Computed values

* α-cristobalite SiO2(101) surface with 4.9 single silanol groups/nm², reaction O-AlEt2* + N2H4 → O-AlEt(NHNH2)* + C2H6 (co-reactant's ligand exchange; following O-H* + AlEt3 → O-AlEt2* + C2H6; the grafted Al is bonded to one O and one OH of the surface), 1.63 nm² supercell: r2SCAN+rVV10 (remark: not checked against measurements; includes a rearrangement of the surface) ΔE_ads of the pre-reaction complex (negative when bound) -1.20 eV
* fluorinated monoclinic HfO2(-111) surface with 18.3 F atoms per nm², one impact of a neutral 25 eV Kr atom, at normal incidence onto a 0 K slab, aimed 0.1 Å from the highest Hf, flight line 0.54 Å from F (1.8 Å above the top) and 0.10 Å from Hf (at the top), depth below the top host atom, heights above it negative: r2SCAN molecular dynamics (remark: one trajectory, not a mean) instantaneous penetration depth of the projectile at 1.3 fs -5.08 Å, instantaneous penetration depth of the projectile at 9.8 fs -4.43 Å, instantaneous penetration depth of the projectile at 18.4 fs -3.79 Å, instantaneous penetration depth of the projectile at 29.1 fs -3.08 Å, instantaneous penetration depth of the projectile at 41.1 fs -2.48 Å, instantaneous penetration depth of the projectile at 56.6 fs -1.88 Å
* aqueous-phase oxidation of Ge(OH)F2-SiH3 (a cluster representing SiGe) at the Ge-Si bond by the HO2⁻ ion, 3 additional explicit water molecules, 1 M etchant, stepwise oxidation: ωB97M-V/C-PCM//B3LYP-D4 (remark: this method missed its lab check; ωB97M-V's barriers for Ge and SiGe are far above those from measured etch rates) ΔG‡ at 25 °C (maximum rise in G from the reactants or any prior on- or off-path minimum) 84.6 kJ mol⁻¹, per-bond log10 TST rate (rate in s⁻¹) for 1 M etchant at T = 25 °C -2.0
* reaction Al(hfac)* → Al* + hfac* on Al-terminated θ-CuAl2(001) precovered with 8.2 F per nm², 1.83 nm² cell, hfac: hexafluoroacetylacetonate: RPBE//rev-vdW-DF2 (remark: the barrier may be too high, as the path starts above the reactants' lowest state; the surface itself rearranges; the layer rearranges into a higher form than its reference, and a lower one may exist; may include a further rebuilding of the surface; the clean surface's cell may differ in width; it binds differently on the clean surface) ΔEa,app (covered − clean), with gas-phase reference states 2.28 eV
* amorphous Ga-Zn oxide (Ga:Zn = 1:5), O atom (of a hydroxyl; neighbours Zn at 1.98 Å (which has 4 O), Zn at 2.07 Å (5 O), Zn at 2.40 Å (5 O); H at 0.977 Å; 0.98 Å from the defect) at interstitial H (charge +1; as a hydroxyl; nearest metals Zn at 2.4 Å, Zn at 2.5 Å, Zn at 2.6 Å, Zn at 2.8 Å and Zn at 2.8 Å): HSE06 ΔSCF on r2SCAN geometries (remark: a learned potential made the glass; without the cell's charged background, about 0.2 eV higher per unit of positive charge) oxygen 1s core-level binding energy minus its mean value in the film without defects 0.81 eV
* wurtzite AlN (space group P63mc), C on N's site next to Hf on Al's site, charge +1, spin 1/2, about C3v symmetry, nucleus: Al with 4 N at 1.88 to 1.95 Å, 7.05 Å from the atom with the most spin: DD-PBE0 on HSE06 geometries (remark: the isotropic part lacks core polarization) isotropic hyperfine parameter a for ²⁷Al 0.39 MHz, b(²⁷Al) = (A∥ − A_iso)/2 0.30 MHz
* gas-phase reaction of HfF4 with CH3C(O)OH to form Hf(CH3C(O)O)F3 by proton transfer and HF elimination: transition-state theory with Eckart tunneling on PBE0-D3(BJ)//ωB97X-D3(BJ) (remark: the same calculation in ωB97M-V missed its lab check on rates; overstated, as the saddle lies below the reactants) log10 of the high-pressure-limit rate constant (cm³ molecule⁻¹ s⁻¹) at 100 °C -11.3, log10 of the high-pressure-limit rate constant (cm³ molecule⁻¹ s⁻¹) at 200 °C -12.0, log10 of the high-pressure-limit rate constant (cm³ molecule⁻¹ s⁻¹) at 300 °C -12.4, log10 of the high-pressure-limit rate constant (cm³ molecule⁻¹ s⁻¹) at 400 °C -12.6
* 4H-silicon carbide, Fe_Si defect, at the h site of Si, total magnetic moment 5 μ_B for q = -1 and 4 μ_B for q = -2: HSE06 (remark: such values missed their lab check) relaxation energy in charge state -1, from the equilibrium geometry of charge state -2 0.27 eV, Huang–Rhys factor in charge state -1, starting from the geometry of charge state -2 2.9, ħω_eff, charge state q = -1, along the -1/-2 configuration coordinate 84 meV, relaxation energy in charge state -2, from the equilibrium geometry of charge state -1 0.26 eV, Huang–Rhys factor in charge state -2, starting from the geometry of charge state -1 2.8, ħω_eff, charge state q = -2, along the -1/-2 configuration coordinate 83 meV
* single Mo adatom on the Al(111) surface whose outermost layer is one-quarter W: r2SCAN+rVV10 (remark: not checked against measurements; a lower route may have been missed; the adatom is partly embedded, or the surface buckles under it; the added element's arrangement is assumed) surface migration energy by the hopping mechanism, easiest direction 1.704 eV, exchange-mechanism migration barrier of the adatom at the surface 0.866 eV
* adsorbed N2 on Ir(111) (cyclopentadienyl precoverage 1.9 nm⁻²), surface cell area 1.61 nm²: RPBE//rev-vdW-DF2 (remark: the same calculation in rev-vdW-DF2 missed its lab check on clean surfaces; the layer has a lower arrangement that the search missed) surface binding energy of the adsorbate, Eb (negative if bound) 0.03 eV
* the reaction Sc(CH3NCH2)(N(CH3)2)2* → Sc(N(CH3)2)2* + CH3NCH2* on Sc/Si-terminated ScSi(010) (axes c < a < b): r2SCAN+rVV10//rev-vdW-DF2 (remark: the same calculation in rev-vdW-DF2 missed its lab check; further bonds break past the saddle) activation energy from the adsorbed reactant 1.94 eV
* alpha-aluminium oxide, Ca_Al-Ge_Al complex, charge +1, spin 1/2, about C1 symmetry, nucleus: Al with 6 O at 1.84 to 1.98 Å, 1.87 Å from the atom with the most spin: HSE06 (remark: the isotropic part lacks core polarization) isotropic hyperfine parameter a for ²⁷Al -11.6 MHz, b(²⁷Al) = (A∥ − A_iso)/2 0.75 MHz